Computed values

An Al interstitial in zinc-blende indium monophosphide (q = +2, 1 unpaired spin) was studied in HSE06 hybrid DFT, where its Al-P bond length (4 nearest P atoms) equals 2.46 angstrom, its Al–P bond-stretching force constant (4 nearest P neighbours) equals 2.9 eV/Å², its Al-In bond length (6 nearest In atoms) equals 3.13 angstrom and its Al–In bond-stretching force constant (6 nearest In neighbours) equals 2.2 eV/Å².